Calculated properties

At the r2SCAN+rVV10 level, a surface Si atom (bonded to 3 Si, and to Si of the adsorbate; 1.5 Å below the adsorbate-free surface's top heavy atom) beside reacted Si2H6 (split into SiH3 (on Si) and H4OSi (with OH from the slab, with no bond to the surface)) on Si(100)-(2×1) with every dimer capped by one OH and one H, the OH groups aligned on one side of the row (coverage 0.85 × 10¹⁴ cm⁻²) (remark: other products may be lower) shows a shortest bond length Si-Si of 2.36 Å, a longest bond length Si-Si of 2.41 Å and a bond length Si-Si (to the adsorbate) of 2.34 Å.
At the r2SCAN+rVV10 level, a surface Si atom (bonded to 2 Si and 4 Ti, and to Si of the adsorbate; 0.1 Å above the adsorbate-free surface's top heavy atom) beside reacted SiHCl3 (split into Cl2HSi (on Si and Ti) and Cl (on Ti)) on bare, unpassivated (001) surface of the C54 polymorph of TiSi2 (coverage 0.64 × 10¹⁴ cm⁻²) (remark: the thin slab distorts; the surface is metastable, as it has a lower form; other products may be lower) shows a shortest bond length Si-Si of 2.55 Å, a longest bond length Si-Si of 2.56 Å, a shortest bond length Si-Ti of 2.64 Å, a longest bond length Si-Ti of 2.94 Å and a bond length Si-Si (to the adsorbate) of 2.33 Å.